Simulation summary

Cd1 Pb1 S1 Se1 [P3m1, no. 156] by PET-MAD-S 1.6 (machine-learned potential) -> bulk modulus 60 GPa